{"formula": "otherwise H-passivated 4H-SiC(0001) surface with bilayer-high steps", "case": "reaction SiH2Cl2(g) → SiHCl2* + H* (dissociative adsorption; SiHCl2 goes to the C atom and H to the Si atom) at an atom of a step's edge and the lower terrace's nearest (bare C and bare Si), periodic surface cell, 2.62 nm²", "xc": "r2SCAN+rVV10", "Si-C bond length of the newly formed bond in the product [angstrom]": 1.90, "H-Si bond length of the newly formed bond in the product [angstrom]": 1.48}